O2 on O/Mo(110) (3/8 ML O*, adjacent to the pair) by BEEF-vdW (VASP, free layers: 3, k points: 12, layers: 6) => energy barrier for O2 dissociation 0.00 eV, reaction energy for dissociative O2 adsorption -6.60 eV, work function prior to adsorption of O2 5.26 eV
O2 on -2%-strained Rh(111) at an oxygen coverage of 1/4 ML by r²SCAN (our DFT code) => energy barrier for O2 dissociation 0.00 eV, reaction energy for dissociative O2 adsorption -2.61 eV, work function prior to adsorption of O2 5.78 eV